Calculated properties

LiInO2 (space group R-3m) by r²SCAN => shear modulus 50 GPa, Young's modulus 130 GPa
Co4Ge3As (space group Pm) by r²SCAN => shear modulus 97 GPa, Young's modulus 240 GPa
I1 Rb1 Sn12 Te12 (space group R-3, No. 148) by r2SCAN+rVV10 => shear modulus 22 GPa, Young's modulus 54 GPa
CsPb26HSe26 (space group Fm-3m) by r²SCAN => shear modulus 22 GPa, Young's modulus 57 GPa
I1 O3 Th1 Y1 (space group P-3m1, No. 164) by r²SCAN => shear modulus 24 GPa, Young's modulus 59 GPa
Y2BiO (space group P4/nmm) by r²SCAN => shear modulus 39 GPa, Young's modulus 101 GPa
Li17MnN6 (space group Immm) by r²SCAN => shear modulus 39 GPa, Young's modulus 96 GPa
Cs1 Sc9 Se12 (space group P31m, No. 157) by r²SCAN => shear modulus 17 GPa, Young's modulus 42 GPa
Ge1 Ni3 P2 Sr3 (space group Cmc2_1, No. 36) by r²SCAN => shear modulus 36 GPa, Young's modulus 93 GPa
BaSr4O5 (space group R-3m) by r²SCAN => shear modulus 46 GPa, Young's modulus 117 GPa
trirutile Al2TeO6 by r²SCAN => shear modulus 147 GPa, Young's modulus 363 GPa
Pb8Tb18RuI18 (space group P-3m1) by r2SCAN+rVV10 => shear modulus 11 GPa, Young's modulus 30 GPa
Al1 Ga2 Tc1 (space group P4_2/mnm, No. 136) by r²SCAN => shear modulus 53 GPa, Young's modulus 138 GPa
Al1 Bi1 Hf2 O16 Ti4 (space group P2/c, No. 13) by r2SCAN+rVV10 => shear modulus 90 GPa, Young's modulus 234 GPa
Hf3 N4 (space group Imma, No. 74) by r²SCAN => shear modulus 98 GPa, Young's modulus 256 GPa
Co1 Th1 (space group R-3m, No. 166) by r2SCAN+rVV10 => shear modulus 17 GPa, Young's modulus 46 GPa
K3 O1 Sb1 (space group Cm, No. 8) by r2SCAN+rVV10 => shear modulus 10 GPa, Young's modulus 25 GPa
RhBiSb (space group P21/c) by r2SCAN+rVV10 => shear modulus 57 GPa, Young's modulus 145 GPa
Be7 Sc1 Y1 (space group R-3m, No. 166) by r²SCAN => shear modulus 78 GPa, Young's modulus 185 GPa
Ta8 W1 (space group P-31m, No. 162) by r2SCAN+rVV10 => shear modulus 71 GPa, Young's modulus 193 GPa
Al3 Cu1 Na2 Si2 Zn1 (space group Imm2, No. 44) by r²SCAN => shear modulus 36 GPa, Young's modulus 88.1 GPa
Cu16 Nb6 O48 Ta9 W1 (space group C2, No. 5) by r²SCAN => shear modulus 28 GPa, Young's modulus 74 GPa
Ga1 Mo2 Ta1 (space group P4/nmm, No. 129) by GGA-PBEsol => shear modulus 59 GPa, Young's modulus 160 GPa
Ga7 Ge3 N13 Zn3 (space group P6_3, No. 173) by r²SCAN => shear modulus 106 GPa, Young's modulus 268 GPa
Ir4Ge3B (space group Pm) by r²SCAN => shear modulus 92 GPa, Young's modulus 238 GPa
Ge1 Hf2 (space group I4/mcm, No. 140) by r²SCAN => shear modulus 102 GPa, Young's modulus 247 GPa
Co2 Ga2 Ta3 (space group I4/mmm, No. 139) by r²SCAN => shear modulus 48 GPa, Young's modulus 131 GPa
Bi1 O6 Sb3 (space group P4_332, No. 212) by r2SCAN+rVV10 => shear modulus 20 GPa, Young's modulus 49 GPa
Be3 Fe2 Hf1 (space group P6/mmm, No. 191) by r²SCAN => shear modulus 83 GPa, Young's modulus 208 GPa
L12 TaCo3 (space group Pm-3m, No. 221) by r²SCAN => shear modulus 91 GPa, Young's modulus 243 GPa
La1 S1 Se1 Y1 (space group R3m, No. 160) by GGA-PBEsol => shear modulus 45 GPa, Young's modulus 116 GPa
F2 H1 Li1 (space group R-3m, No. 166) by r²SCAN => shear modulus 19 GPa, Young's modulus 50 GPa